Crystal	Functional	Remark	Reaction barrier referenced to the separately adsorbed reactants [eV]
surface reaction CH3C(CH)CC(CH)CH3(ads) + O(ads) → CH3C(C)CC(CH)CH3(ads) + OH(ads) on Ru(10-11)	optB88-vdW//rev-vdW-DF2	the same calculation in rev-vdW-DF2 missed its lab check; close to its periodic image, so may depend on the cell's size	1.31
surface reaction MoF2(ads) + H(ads) → MoF(ads) + HF(ads) on Mo(111)	RPBE//rev-vdW-DF2	-	1.71